First-principles data

Calculations on orthorhombic Co4FeY (Cmmm, no. 65) with DFT (r2SCAN) yield an E_AFM − E_FM at the same geometry of 187.5 meV per magnetic atom, a change in ferromagnetic stabilization energy per 1% increase in volume of 1.13 meV per magnetic atom and a FM/AFM ratio of local magnetic moment magnitudes of 1.11.
With DFT (r2SCAN), we obtain for cubic perovskite F3NiRb an E_AFM − E_FM at the same geometry of -100.4 meV per magnetic atom, a change in ferromagnetic stabilization energy per 1% increase in volume of 2.94 meV per magnetic atom, an excess volume ΔV/V of the FM configuration over the antiparallel configuration of 0.80 %, a FM/AFM ratio of local magnetic moment magnitudes of 1.03, a relative decrease in the AFM stabilization energy for a 1% volume expansion of 2.9 % and an E_↑↑ − E_↑↓ with the same cell and atomic positions for both spin configurations of 100 meV per magnetic atom.
Calculations on rhombohedral Co4In2NbTa (R-3m, no. 166) with DFT (r2SCAN) yield an E_AFM − E_FM at the same geometry of 100.6 meV per magnetic atom, a change in ferromagnetic stabilization energy per 1% increase in volume of -4.06 meV per magnetic atom, an excess volume ΔV/V of the FM configuration over the antiparallel configuration of -1.20 % and a FM/AFM ratio of local magnetic moment magnitudes of 0.89.
With r2SCAN+U, we obtain for rhombohedral F3Ni (R-3, no. 148) an E_AFM − E_FM at the same geometry of 10.8 meV per magnetic atom, a change in ferromagnetic stabilization energy per 1% increase in volume of 0.41 meV per magnetic atom, an excess volume ΔV/V of the FM configuration over the antiparallel configuration of 0.14 % and a FM/AFM ratio of local magnetic moment magnitudes of 1.06.